First-principles data

1. amorphous In-Ga-Zn oxide (In:Ga:Zn = 2:1:1), metal atom (of those within 4 Å) whose 1s level changes most at interstitial H (charge +1): LAK on r2SCAN geometries (remark: such values missed their lab check, which had only other elements; a learned potential made the glass; some sites include a lasting rearrangement of the glass) mean magnitude of the ¹¹⁵In quadrupolar coupling constant C_Q over 19 sites where that atom is In 243 MHz, ¹¹⁵In quadrupole coupling e²qQ/h (C_Q), smallest magnitude among 19 sites occupied by In 117 MHz, largest absolute ¹¹⁵In quadrupole coupling constant C_Q among 19 sites where the atom is In 361 MHz, 1σ variation over 19 In sites in the unsigned ¹¹⁵In NMR quadrupolar coupling C_Q 75 MHz, mean abs(C_Q) of ¹¹⁵In bonded to 5 O (11 sites) 245 MHz
2. amorphous In-Ga-O with In:Ga = 1:1, nearest metal to an H on metal at interstitial H (charge -1): LAK on r2SCAN geometries (remark: such values missed their lab check, which had only other elements; a learned potential made the glass; some sites include a lasting rearrangement of the glass; most sites probably have a lower form) mean magnitude of the ¹¹⁵In quadrupolar coupling constant C_Q over 12 sites where that atom is In 274 MHz, ¹¹⁵In quadrupole coupling e²qQ/h (C_Q), smallest magnitude among 12 sites occupied by In 175 MHz, largest absolute ¹¹⁵In quadrupole coupling constant C_Q among 12 sites where the atom is In 439 MHz, 1σ variation over 12 In sites in the unsigned ¹¹⁵In NMR quadrupolar coupling C_Q 86 MHz, ⟨abs(C_Q)⟩ of ¹¹⁵In over 4 sites bonded to 4 O and 1 H 228 MHz, ⟨abs(C_Q)⟩ of ¹¹⁵In over 6 sites bonded to 5 O and 1 H 257 MHz
3. amorphous In-Ga-Zn oxide (In:Ga:Zn = 10:1:1), nearest metal to an H on metal at an O vacancy holding one H (charge +1): HSE06 on r2SCAN geometries (remark: such values missed their lab check, which had only other elements; a learned potential made the glass) mean magnitude of the ¹¹⁵In quadrupolar coupling constant C_Q over 15 sites where that atom is In 205 MHz, ¹¹⁵In quadrupole coupling e²qQ/h (C_Q), smallest magnitude among 15 sites occupied by In 68 MHz, largest absolute ¹¹⁵In quadrupole coupling constant C_Q among 15 sites where the atom is In 422 MHz, 1σ variation over 15 In sites in the unsigned ¹¹⁵In NMR quadrupolar coupling C_Q 101 MHz, ⟨abs(C_Q)⟩ of ¹¹⁵In over 10 sites bonded to 4 O and 1 H 211 MHz
4. amorphous In-Zn-O with In:Zn = 1:2, metal atom (of those within 4 Å) whose 1s level changes most at interstitial H (charge +1): HSE06 on r2SCAN geometries (remark: such values missed their lab check, which had only other elements; a learned potential made the glass; some sites include a lasting rearrangement of the glass) mean magnitude of the ¹¹⁵In quadrupolar coupling constant C_Q over 6 sites where that atom is In 217 MHz, ¹¹⁵In quadrupole coupling e²qQ/h (C_Q), smallest magnitude among 6 sites occupied by In 128 MHz, largest absolute ¹¹⁵In quadrupole coupling constant C_Q among 6 sites where the atom is In 302 MHz, 1σ variation over 6 In sites in the unsigned ¹¹⁵In NMR quadrupolar coupling C_Q 73 MHz
5. InGaZnO₄ (amorphous, quench rate = 3 K/ps), metal with a share of the trapped electrons at an O vacancy (charge 0): HSE06 on r2SCAN geometries (remark: such values missed their lab check, which had only other elements; a learned potential made the glass; some sites may ionize in a larger cell; some sites include a lasting rearrangement of the glass) mean magnitude of the ¹¹⁵In quadrupolar coupling constant C_Q over 22 sites where that atom is In 278 MHz, ¹¹⁵In quadrupole coupling e²qQ/h (C_Q), smallest magnitude among 22 sites occupied by In 77 MHz, largest absolute ¹¹⁵In quadrupole coupling constant C_Q among 22 sites where the atom is In 499 MHz, 1σ variation over 22 In sites in the unsigned ¹¹⁵In NMR quadrupolar coupling C_Q 112 MHz, mean abs(C_Q) of ¹¹⁵In bonded to 3 O (4 sites) 376 MHz, mean abs(C_Q) of ¹¹⁵In bonded to 4 O (9 sites) 283 MHz